Computed values

compound	symmetry	case	functional	result
Al<sub>2</sub>NP	No. 166	(10-10) surface plane, 5.5 Å thick film	PBE	mean nearest-neighbour distance 1.963 Å; film thickness measured between the outermost atomic centers 5.927 Å; minimum atomic pair distance r<sub>min</sub> 1.791 Å
rock-salt PbSe	No. 225	(001) surface plane, 9.2 Å thick film	PBEsol	mean nearest-neighbour distance 2.957 Å; film thickness measured between the outermost atomic centers 5.976 Å; minimum atomic pair distance r<sub>min</sub> 2.925 Å
CuPt-ordered InGaAs<sub>2</sub>	No. 160	(11-20) surface plane, 8.3 Å thick film	PBEsol	mean nearest-neighbour distance 2.496 Å; film thickness measured between the outermost atomic centers 7.070 Å; minimum atomic pair distance r<sub>min</sub> 2.446 Å
NbMo	No. 10	(100) surface plane, 3.7 Å thick film	PBEsol	mean nearest-neighbour distance 2.442 Å; film thickness measured between the outermost atomic centers 2.334 Å; minimum atomic pair distance r<sub>min</sub> 2.291 Å
B27 TiSi	-	(001) surface plane, 10.0 Å thick film	PBE	mean nearest-neighbour distance 2.468 Å; film thickness measured between the outermost atomic centers 9.193 Å; minimum atomic pair distance r<sub>min</sub> 2.382 Å
NiAs<sub>2</sub>	-	(111)-oriented slab, approx. thickness 10 Å, P instead of the outermost As	PBE	mean nearest-neighbour distance 2.488 Å; vertical height h between the lowest and highest atoms 7.791 Å; separation between a replacement atom and the closest atom in the rest of the thin film 2.464 Å
TiS	P-6m2	(11-20) surface, 11.3 Å film	PBEsol	mean nearest-neighbour distance 2.423 Å; film thickness measured between the outermost atomic centers 9.999 Å; minimum atomic pair distance r<sub>min</sub> 2.385 Å
BGaAlSb3	P3m1	(11-20) surface, 6.2 Å film	PBEsol	mean nearest-neighbour distance 2.380 Å; film thickness measured between the outermost atomic centers 5.165 Å; minimum atomic pair distance r<sub>min</sub> 1.684 Å
TiGeSi	No. 22	(110) surface plane, 8.5 Å thick film	PBE	mean nearest-neighbour distance 2.549 Å; film thickness measured between the outermost atomic centers 7.619 Å; minimum atomic pair distance r<sub>min</sub> 2.503 Å
zinc-blende GaN	No. 216	(110) surface plane, 8.0 Å thick film	PBE	mean nearest-neighbour distance 1.922 Å; film thickness measured between the outermost atomic centers 6.497 Å; minimum atomic pair distance r<sub>min</sub> 1.863 Å
CdHgTe2	Pmn21	(100) surface, 4.6 Å film	PBEsol	mean nearest-neighbour distance 2.737 Å; film thickness measured between the outermost atomic centers 2.808 Å; minimum atomic pair distance r<sub>min</sub> 2.735 Å
hcp Al	-	(11-20) surface plane, 7.1 Å thick film	PBE	mean nearest-neighbour distance 2.809 Å; film thickness measured between the outermost atomic centers 5.642 Å; minimum atomic pair distance r<sub>min</sub> 2.806 Å